Computed values

Within HISS, the (010) surface of Cd3SSe2 [Cc] (12.7 Å film) is found to have a calculated lowest direct band-gap energy E_dir of 2.477 eV.
Within MEAM (force field), Ni₅Co(112̄0) [P6̄m2] (6.1 Å slab) is found to have an E_surf of 2.00 J/m².
Within EAM (force field), AlPtMo₅Ti [Pmm2] is found to have a Hill-averaged shear modulus GH of 89.54 GPa, a VRH-averaged elastic modulus E of 234.9 GPa, an isotropic Poisson ratio (VRH) of 0.312, a polycrystalline longitudinal sound velocity of 5.873 km/s, a transverse wave speed cT in a polycrystalline solid of 3.072 km/s and an elastic Debye temperature θD of 402.7 K.
Within SevenNet-0+D3(BJ) (machine-learned potential), Cu-site Ni in chalcopyrite copper aluminum diselenide (substitution level 1/16) is found to have a substitution energy of 0.46 eV.
Within r²SCAN, OsCoSr₂O₆(100) [I4/m] (11.0 Å slab) (remark: doubtful) is found to have a mean NN distance of 2.014 Å, a film thickness (nucleus to nucleus) of 10.46 Å and a smallest interatomic separation of 1.733 Å.
Within r²SCAN, Ge-site Bi (next to 5 Ge, 2 Ta and 3 W) in WTa₂Ge₆ [C222] (substitution level 1/24) is found to have a cell parameter a of 4.950 Å, a lattice constant b of 8.652 Å, a lattice parameter c of 6.748 Å, an average bond length at the dopant site (10 nearest neighbors) of 2.892 Å and a per-atom volume change ΔV/V0 of 2.209 %.
Within OFR2, Zn₆AuCoPt₈ [Cmmm] is found to have a density of states within about 0.4 eV of the Fermi energy of 0.363 states/eV per atom, a spin polarization near the Fermi level of -15.74 % and a maximum local spin moment of 2.013 Bohr magnetons.
Within M06-SX, zinc-blende beryllium telluride is found to have a calculated largest eigenvalue gap in the neighborhood of the Fermi level of 2.857 eV and a calculated highest occupied to lowest unoccupied eigenvalue gap of 2.857 eV. When it is measured, the band gap is 2.8 eV.
Within HSE06, a neutral Pd vacancy in PdPt₄Ru [P4/mmm] (54-atom cell, chemical potentials of the pure elements) (remark: doubtful: it includes the strain energy of another functional's geometry) is found to have a formation enthalpy of 1.17 eV.
Within r2SCAN+SOC, the (010) facet of BaMgF₄ (barium magnesium fluoride) [Cmc2₁] (7.3 Å slab) (remark: doubtful: it includes the strain energy of another functional's geometry) is found to have an E_surf of 0.36 J/m².
Al₄InPSb₄(100) [I4̄] (14.4 Å slab) was studied in HSE06, where its calculated bandgap energy equals 0.97 eV.
Within PET-OMat-S (machine-learned potential), Cu-site Cd in CuBC₄N₄ (copper(I) tetracyanoborate) [P4̄3m] (substitution level 1/4) is found to have a substitution energy of -0.16 eV.